First-principles data

amorphous In-Zn-O with In:Zn = 1:2, O atom (bonded to 2 In and 2 Zn; 2.99 Å from the defect) at an O vacancy holding two H (charge +2; as one H on metal and a hydroxyl; the missing O was bonded to 2 In and 2 Zn; nearest metals Zn at 2.0 Å, In at 2.1 Å, In at 2.6 Å, Zn at 3.0 Å and Zn at 3.0 Å) by DFT (r2SCAN) (remark: such values missed their lab check; a learned potential made the glass) → quadrupole coupling C_Q of ¹⁷O -3.61 MHz, field-gradient asymmetry η 0.88
a-In–Ga–Zn–O with cation ratio In:Ga:Zn = 4:2:3, O atom (bonded to 1 In, 1 Ga and 1 Zn; 2.92 Å from the defect) at an O vacancy (charge +2; the missing O was bonded to 2 In, 1 Ga and 1 Zn; nearest metals Ga at 2.0 Å, In at 2.1 Å, In at 2.5 Å, Zn at 2.6 Å and Zn at 3.2 Å) by DFT (r2SCAN) (remark: such values missed their lab check; a learned potential made the glass) → quadrupole coupling C_Q of ¹⁷O 4.64 MHz, field-gradient asymmetry η 0.51
amorphous In-Ga-Zn oxide (In:Ga:Zn = 1:3:6), O atom (bonded to 1 Ga and 3 Zn; 2.92 Å from the defect) at interstitial H (charge +1; as a hydroxyl; nearest metals Zn at 2.5 Å, Zn at 2.7 Å, In at 2.7 Å, Zn at 2.7 Å and Ga at 2.8 Å) by LAK on r²SCAN geometries (remark: such values missed their lab check; a learned potential made the glass; includes a lasting rearrangement of the glass) → quadrupole coupling C_Q of ¹⁷O -2.39 MHz
amorphous In-Ga-O with In:Ga = 2:1, O atom (bonded to 2 In and 2 Ga at 1.90 to 2.33 Å), pristine structure from quench run 2 by r²SCAN with semicore states (remark: such values missed their lab check; a learned potential made the glass) → quadrupole coupling C_Q of ¹⁷O 2.26 MHz
amorphous In-Ga-Zn oxide (In:Ga:Zn = 2:2:1), O atom (bonded to 2 In and 1 Ga; 3.73 Å from the defect) at interstitial H (charge +1; as a hydroxyl; nearest metals Ga at 2.3 Å, Ga at 2.5 Å, Zn at 2.6 Å, In at 2.7 Å and Zn at 3.2 Å) by HSE06 on r²SCAN geometries (remark: such values missed their lab check; a learned potential made the glass) → quadrupole coupling C_Q of ¹⁷O 3.66 MHz
a-In–Ga–Zn–O with cation ratio In:Ga:Zn = 1:3:2, O atom (bonded to 2 Ga and 1 Zn; 3.26 Å from the defect) at an O vacancy holding one H (charge +1; as H on metal; the missing O was bonded to 2 Ga and 1 Zn; nearest metals Ga at 1.9 Å, Zn at 1.9 Å, Ga at 2.4 Å, Ga at 3.7 Å and Zn at 3.9 Å) by LAK on r²SCAN geometries (remark: such values missed their lab check; a learned potential made the glass) → quadrupole coupling C_Q of ¹⁷O 5.02 MHz
a-InGaZnO4 (cooling rate 270 K/ps), O atom (bonded to 1 In, 1 Ga and 1 Zn; 3.18 Å from the defect) at interstitial H (charge +1; as a hydroxyl; nearest metals Zn at 2.5 Å, Ga at 2.6 Å, In at 2.6 Å, Zn at 2.9 Å and In at 3.1 Å) by LAK on r²SCAN geometries (remark: such values missed their lab check; a learned potential made the glass) → quadrupole coupling C_Q of ¹⁷O 4.86 MHz
a-In–Ga–Zn–O with cation ratio In:Ga:Zn = 4:1:1, O atom (bonded to 2 In and 2 Zn at 1.89 to 2.17 Å), pristine structure from quench run 1 by HSE06 on r²SCAN geometries (remark: such values missed their lab check; a learned potential made the glass) → quadrupole coupling C_Q of ¹⁷O 2.61 MHz
a-In–Ga–Zn–O with cation ratio In:Ga:Zn = 2:1:1, O atom (bonded to 2 In and 2 Zn; 2.37 Å from the defect) at an O vacancy (charge +2; the missing O was bonded to 2 In and 1 Zn; nearest metals In at 2.2 Å, Zn at 2.4 Å, In at 2.4 Å, In at 3.1 Å and Zn at 3.2 Å) by DFT (r2SCAN) (remark: such values missed their lab check; a learned potential made the glass) → quadrupole coupling C_Q of ¹⁷O 2.95 MHz, field-gradient asymmetry η 0.15
Ga2O3 in the amorphous state, O atom (bonded to 3 Ga; 3.65 Å from the defect) at an O vacancy (charge 0; the missing O was bonded to 3 Ga; nearest metals Ga at 1.4 Å, Ga at 1.5 Å, Ga at 2.3 Å, Ga at 3.2 Å and Ga at 3.6 Å) by HSE06 on r²SCAN geometries (remark: such values missed their lab check; a learned potential made the glass) → quadrupole coupling C_Q of ¹⁷O 5.77 MHz
a-In–Ga–Zn–O with cation ratio In:Ga:Zn = 3:1:1, O atom (bonded to 2 In, 1 Ga and 1 Zn; 3.15 Å from the defect) at interstitial H (charge +1; as a hydroxyl; nearest metals In at 2.4 Å, In at 2.8 Å, Zn at 2.8 Å, In at 2.8 Å and In at 2.9 Å) by HSE06 on r²SCAN geometries (remark: such values missed their lab check; a learned potential made the glass) → quadrupole coupling C_Q of ¹⁷O 2.80 MHz
amorphous In-Zn-O with In:Zn = 1:1, O atom (bonded to 2 In and 2 Zn; 3.37 Å from the defect) at interstitial H (charge +1; as a hydroxyl; nearest metals Zn at 2.5 Å, In at 2.6 Å, In at 2.6 Å, Zn at 2.6 Å and Zn at 2.9 Å) by LAK on r²SCAN geometries (remark: such values missed their lab check; a learned potential made the glass; includes a lasting rearrangement of the glass) → quadrupole coupling C_Q of ¹⁷O 1.38 MHz
amorphous In-Ga-O with In:Ga = 1:1, O atom (neighbours Ga at 1.83 Å (which has 4 O), In at 2.05 Å (5 O), In at 2.19 Å (6 O); 2.9 Å from the defect) at an O vacancy (charge 0; the missing O was bonded to 3 In; nearest metals In at 1.7 Å, In at 1.9 Å, In at 2.6 Å, Ga at 3.4 Å and Ga at 3.5 Å) by LAK on r²SCAN geometries (remark: such values missed their lab check; a learned potential made the glass) → quadrupole coupling C_Q of ¹⁷O 4.36 MHz, field-gradient asymmetry η 0.56
amorphous In2O3, O atom (bonded to 4 In at 2.16 to 2.30 Å), defect-free, quenched sample 2 by LAK on r²SCAN geometries (remark: such values missed their lab check; a learned potential made the glass) → quadrupole coupling C_Q of ¹⁷O -2.01 MHz
amorphous In-Ga-Zn oxide (In:Ga:Zn = 2:1:2), O atom (bonded to 1 In, 2 Ga and 1 Zn at 1.85 to 2.25 Å), defect-free, quenched sample 2 by DFT (r2SCAN) (remark: such values missed their lab check; a learned potential made the glass) → quadrupole coupling C_Q of ¹⁷O 3.02 MHz, field-gradient asymmetry η 0.61
amorphous Ga-Zn oxide (Ga:Zn = 1:2), O atom (bonded to 1 Ga and 3 Zn; 2.72 Å from the defect) at an O vacancy holding one H (charge -1; as H on metal; the missing O was bonded to 2 Ga and 1 Zn; nearest metals Ga at 1.6 Å, Ga at 1.7 Å, Zn at 2.1 Å, Zn at 2.6 Å and Zn at 3.5 Å) by HSE06 on r²SCAN geometries (remark: such values missed their lab check; a learned potential made the glass; metals trap two of the electrons, and in HSE06 such forms are almost never as stable as charge +1) → quadrupole coupling C_Q of ¹⁷O 4.17 MHz